According to PBE+D3(BJ), a neutral S interstitial in 1T-TiS2 (P-3m1) (under +1.5% of biaxial strain in the (0001) plane, 27-atom cell) has a N(E) within ~0.4 eV of E_F of 0.191 states/eV per atom.
At the optB88-vdW level, the (110) surface of NbRh (P4/mmm) (10.0 Å film) (remark: doubtful: it includes the strain energy of another functional's geometry) shows a surface energy σ of 2.59 J/m2.
At the r2SCAN+D3(BJ)-ATM level, LiF (Fm-3m) shows a static dielectric constant ε_0 of 8.1. When it is measured, the static permittivity is 9.3 (NaCl structure, single crystal, 298 K).
At the LAK level, the Hf_{Ta} defect in ferroelectric lithium metatantalate (#161) (25% Hf-doped) shows a total spin moment m_s of the cell of 1 Bohr magnetons and a maximum local spin moment of 0.272 Bohr magnetons.
At the GGA-PBEsol level, the (001) surface of rutile TiO2 (P42/mnm) (4.4 Å film) shows a computed E_gap of 1.39 eV. Experimentally, bulk TiO2 (rutile, P42/mnm) has a band gap of 3.1 eV (bulk).
At the GGA-PBE level, the (110) surface of TaNbRu2 (P4/mmm) (6.4 Å film) shows a N(E) within ~0.2 eV of E_F of 0.880 states/eV per atom.
According to PET-OMat-S (machine-learned potential), the Hf_{Ti} defect in ZrTi2N3 (#139) (substituted fraction x = 1/10) has a substitutional energy of -0.22 eV.
At the WC level, the neutral V_{P} defect (next to 3 Al and 1 Ga) in ordered Ga0.5Al0.5P (#160) (28-atom cell, μ_i = μ_i(pure element)) (remark: doubtful: it includes the strain energy of another functional's geometry) shows a defect formation enthalpy ΔH_f of 3.92 eV.